Calculations on orthorhombic Al4AuCu (Cccm) with PBE yield a density of states within about 0.4 eV of the Fermi energy of 0.348 states/eV per atom. Calculations on Ti2GeSi3 (P2/c) (-1% biaxial strain in the (001) plane) with PBEsol yield a density of states within about 0.4 eV of the Fermi energy of 0.357 states/eV per atom, a strain energy E_s of 3.206 meV/atom and a mean biaxial stress (tension positive) of -3.602 GPa. Calculations on monoclinic Al2In4N3P3 (Cm) (shear strain of +2.25% between the [010] and [100] directions) with PBE yield a density of states within about 0.4 eV of the Fermi energy of 0.107 states/eV per atom, a strain energy E_s of 1.036 meV/atom and a shear stress of 0.761 GPa. With RPBE, we obtain for xifengite (Fe5Si3) ((0001) biaxial strain, ε = +2%) a density of states within about 0.4 eV of the Fermi energy of 0.839 states/eV per atom, a near-E_F spin polarization of -56.96 % and a maximum atom-resolved spin moment of 1.958 Bohr magnetons. As measured, unstrained Fe5Si3 (Mn5Si3 type, P63/mcm) has an ordered moment of 1.05 μB (for Fe, one of two inequivalent Fe sites). Calculations on rhombohedral manganese(II) telluride (R-3m) with LDA yield a density of states within about 0.4 eV of the Fermi energy of 0.407 states/eV per atom and a maximum atom-resolved spin moment of 3.802 Bohr magnetons. In the lab, MnTe (NiAs type, P63/mmc) shows an ordered moment of 5 μB (for Mn). Calculations on tetragonal CdS2Sn (P4mm) (at p = 2 GPa) with r²SCAN+rVV10 (remark: doubtful) yield a density of states within about 0.4 eV of the Fermi energy of 0.120 states/eV per atom. With revPBE, we obtain for cubic FeNi2O4 (Fd-3m) (remark: doubtful) a density of states within about 0.4 eV of the Fermi energy of 0.756 states/eV per atom. With PBEsol, we obtain for SnPb4Si (P3m1) a density of states within about 0.4 eV of the Fermi energy of 0.283 states/eV per atom.